{"formula": "trisilylamine adsorbed on a free monolayer of MoS2, with one top S in 16 missing", "case": "molecular adsorption, coverage 0.72 nm⁻²", "xc": "r2SCAN+rVV10", "shortest nonbonded distance from adsorbate Si to surface S [Å]": 3.51}